DFT results

Task: estimate the LDA result for cubic Pb6HfO8 [#225].
Answer: E_form -1.71 eV per atom

Q: What does PBEsol give for tetragonal RuNi2Al3 [#123]?
A: The compression modulus is 185 GPa.

Q: What does rVV10 give for monoclinic NbCdCl4 [#12]?
A: The compression modulus is 14 GPa.

Q: What does r2SCAN give for C11b molybdenum digermanide (-3.6% uniaxial strain along [100], other dimensions held)?
A: The lowest q = 0 optical phonon frequency ν_opt (minus sign if imaginary) is 200.5 cm⁻¹.